Calculated properties

low-density amorphous InGaZnO<sub>4</sub> (5.24 g/cm³), In atom (neighbours O at 2.11, 2.12, 2.12, 2.14 and 2.29 Å; nearest metal Zn at 2.93 Å), quenched sample no. 1, free of defects by HSE06 ΔSCF on r2SCAN geometries (remark: not checked against measurements; a learned potential made the glass) → core-level In 3d binding-energy shift (relative to its element's mean in the defect-free film) -0.05 eV